Computed values

Calculations on tetrakis(dimethylamido)hafnium adsorbed on a full inhibitor layer of butylphosphonic acid (bound by BuPO3H2 → PC4H10O3* + H*; 3.8 per nm²), less one molecule per cell, on clean C54-TiSi2(001) (surface cell area 1.57 nm²) with r2SCAN+rVV10 (remark: the slab has a lower form) yield a shortest distance from the molecule's H to an inhibitor's O of 2.31 Å, a height of the precursor's Hf above the undisturbed layer's top heavy atom of -0.6 Å and a net Bader charge of the adsorbed molecule of 0.02 e.
With r2SCAN+rVV10, we obtain for bis(cyclopentadienyl)cobalt adsorbed on a full inhibitor layer of acetic acid (bound by AcOH + OH* → C2H3O2* + H2O; 3.4 per nm²) on amorphous SiO2 with 4.1 OH/nm² (surface cell area 1.45 nm²) (remark: one patch of a glass that a learned potential made; the slab has a lower form) a shortest distance from the molecule's H to an inhibitor's O of 2.39 Å, a height of the precursor's Co above the undisturbed layer's top heavy atom of 0.6 Å and a net Bader charge of the adsorbed molecule of 0.03 e.
With r2SCAN+rVV10, we obtain for tricarbonyl(cycloheptatriene)molybdenum adsorbed on a full inhibitor layer of acetylacetone (enol) (bound by Hacac + NH2* → C5H7O2* + NH3; 3.4 per nm²) on a-Si3N4 with 4.3 NH2/nm² and 4.3 NH/nm² (surface cell area 1.16 nm²) (remark: one patch of a glass that a learned potential made; the slab has a lower form) a shortest distance from the molecule's H to an inhibitor's O of 2.35 Å, a height of the precursor's Mo above the undisturbed layer's top heavy atom of 2.5 Å and a net Bader charge of the adsorbed molecule of -0.02 e.
Calculations on (2,4-dimethylpentadienyl)(ethylcyclopentadienyl)ruthenium adsorbed on a full inhibitor layer of acetylacetone (enol) (bound by Hacac → C5H7O2* + ½ H2; 2.5 per nm²) on bare Ru(0001) (1.57 nm² cell) with r2SCAN+rVV10 yield a shortest distance from the molecule's H to an inhibitor's O of 2.25 Å, a height of the precursor's Ru above the undisturbed layer's top heavy atom of 0.2 Å and a net Bader charge of the adsorbed molecule of 0.00 e.
With r2SCAN+rVV10, we obtain for methoxo(methyl)bis(methylcyclopentadienyl)hafnium adsorbed on a full inhibitor layer of acetic acid (bound by AcOH → C2H3O2* + ½ H2; 6.7 per nm²), less one molecule per cell, on bare Cu(111) (1.48 nm² cell) (remark: the inhibitors move aside, over an unknown barrier) a shortest distance from the molecule's H to an inhibitor's O of 2.41 Å, a height of the precursor's Hf above the undisturbed layer's top heavy atom of 3.6 Å and a net Bader charge of the adsorbed molecule of 0.01 e.